Computed values

Q: What does HSE06 hybrid DFT give for an O vacancy with added N near the interface of amorphous SiO2 on amorphous InGaZnO4 (model 2) (6.6 Å into the amorphous InGaZnO4 from interface 1) (remark: one site in one model; a nearby site is lower; a lower state of another sort isn't counted; includes a wider rearrangement of the stack; not checked against measurements)?
A: The energy released on binding a free N atom, with the defect in charge state +1 both before and after is 4.83 eV.